lanthanum-doped Hf0.5Zr0.5O2, antipolar orthorhombic phase (Pbca), 12.5% of cation sites doped, 3.12% of oxygen sites vacant as compensation, cell and ions relaxed to zero stress, single Hf14Zr14La4O62 SQS cell by r2SCAN+rVV10 => mean Bader charge of La 2.15 e, mean Bader charge of Hf 2.72 e, mean Bader charge of Zr 2.67 e, mean Bader charge of O -1.36 e
tetragonal (P42/nmc) HfO2 with La on 6.25% of the cation sites and Ta on 6.25% of the cation sites, stress-free, one quasi-random Hf28La2Ta2O64 cell by r2SCAN+rVV10 (remark: the tetragonal cell is distorted, and is tetragonal only on average) => mean Bader charge of La 2.15 e, mean Bader charge of Hf 2.73 e, mean Bader charge of Ta 3.02 e, mean Bader charge of O -1.36 e
tetragonal (P42/nmc) Hf0.5Zr0.5O2 co-doped with La on 3.12% and Sc on 3.12% of the cation sites, with compensating vacancies on 1.56% of the O sites, cell and ions relaxed to zero stress, single Hf15Zr15LaScO63 SQS cell by r2SCAN+rVV10 (remark: the tetragonal cell is distorted, and is tetragonal only on average) => mean Bader charge of La 2.15 e, mean Bader charge of Hf 2.73 e, mean Bader charge of Zr 2.69 e, mean Bader charge of Sc 2.13 e, mean Bader charge of O -1.36 e
tetragonal (P42/nmc) HfO2 with La on 6.25% of the cation sites, Ce on 3.12% of the cation sites and compensating vacancies on 1.56% of the O sites, stress-free, one quasi-random Hf29La2CeO63 cell by r2SCAN+rVV10 (remark: the tetragonal cell is distorted, and is tetragonal only on average) => mean Bader charge of La 2.15 e, mean Bader charge of Hf 2.73 e, mean Bader charge of Ce 2.42 e, mean Bader charge of O -1.36 e
antipolar orthorhombic (Pbca) ZrO2 with La on 6.25% of the cation sites, Si on 3.12% of the cation sites and compensating vacancies on 1.56% of the O sites, stress-free, one quasi-random Zr29La2SiO63 cell by r2SCAN+rVV10 => mean Bader charge of La 2.15 e, mean Bader charge of Zr 2.68 e, mean Bader charge of Si 3.30 e, mean Bader charge of O -1.35 e
antipolar orthorhombic (Pbca) Hf0.5Zr0.5O2 with La on 12.5% of the cation sites and F on 6.25% of the anion sites, stress-free, one quasi-random Hf14Zr14La4O60F4 cell by r2SCAN+rVV10 => mean Bader charge of La 2.17 e, mean Bader charge of Hf 2.73 e, mean Bader charge of Zr 2.69 e, mean Bader charge of O -1.35 e, mean Bader charge of F -0.81 e
monoclinic (P21/c) HfO2 with La on 3.12% of the cation sites, Gd on 3.12% of the cation sites and compensating vacancies on 1.56% of the O sites, stress-free, one quasi-random Hf30LaGdO63 cell by r2SCAN+rVV10 => mean Bader charge of La 2.13 e, mean Bader charge of Hf 2.72 e, mean Bader charge of Gd 2.20 e, mean Bader charge of O -1.36 e
vacancy-compensated La-doped Pca2₁ ZrO2 (La on 12.5% of cation sites, vacancies on 3.12% of O sites) with the dopants filling adjacent cation planes normal to b in turn, variable-cell relaxation to zero stress, Zr28La4O62 supercell by r2SCAN+rVV10 => mean Bader charge of La 2.13 e, mean Bader charge of Zr 2.68 e, mean Bader charge of O -1.35 e
monoclinic (P21/c) ZrO2 with La on 18.8% of the cation sites and compensating vacancies on 4.69% of the O sites, stress-free, one quasi-random Zr26La6O61 cell by r2SCAN+rVV10 => mean Bader charge of La 2.14 e, mean Bader charge of Zr 2.66 e, mean Bader charge of O -1.35 e
polar orthorhombic (Pca21) ZrO2 with La on 6.25% of the cation sites and Mo on 3.12% of the cation sites, cell and ions relaxed to zero stress, single Zr29La2MoO64 SQS cell by r2SCAN+rVV10 => mean Bader charge of La 2.15 e, mean Bader charge of Zr 2.69 e, mean Bader charge of Mo 2.84 e, mean Bader charge of O -1.33 e
polar orthorhombic (Pca21) Hf0.5Zr0.5O2 with La on 6.25% of the cation sites and compensating vacancies on 1.56% of the O sites, (111) film at -1% biaxial strain, one quasi-random Hf15Zr15La2O63 cell by r2SCAN+rVV10 => mean Bader charge of La 2.14 e, mean Bader charge of Hf 2.72 e, mean Bader charge of Zr 2.68 e, mean Bader charge of O -1.35 e
t-phase (P42/nmc) HfO2 with La dopants on 6.25% of cation sites and both compensating (1.56%) and uncompensated (3.12%) vacancies on the O sublattice, cell and ions relaxed to zero stress, single Hf30La2O61 SQS cell by r2SCAN+rVV10 (remark: the tetragonal cell is distorted, and is tetragonal only on average) => mean Bader charge of La 2.15 e, mean Bader charge of Hf 2.65 e, mean Bader charge of O -1.37 e